First-principles data

Crystal	Space group	System	Functional	Remark	Surface energy [J/m2]	observed
Cd2AsBr (11-20)	P3m1	film 8.9 angstroms in thickness	PBE+D3(BJ)	doubtful: it includes the strain energy of another functional's geometry	0.3	-
WMoN	P2/m	(110) surface, 9.9 Å film	r²SCAN	-	2.5	-
ZnRuB4 (110)	Pmm2	film 7.3 angstroms in thickness	PET-OMat-S (machine-learned potential)	-	0.6	-
wolframite-type MgWO4	P2/c	(001) surface, 7.5 Å film	PBE	-	1.1	-
rock-salt TiN	Fm-3m	(001) surface, 8.5 Å film	PBE	-	1.3	-
CuAl (10-10)	R-3m	film 4.0 angstroms in thickness	PBEsol	-	1.3	-
SnHfO4 (001)	P21/c	film 8.1 angstroms in thickness	PBE	-	1.3	-
monteponite (cadmium(II) oxide)	-	(001) face, film 14.1 angstroms in thickness	PBEsol	-	0.7	CdO (Fm-3m): mean surface energy 0.5 J/m² (rough surface enthalpy from heat of dissolution of powder, heat of solution calorimetry)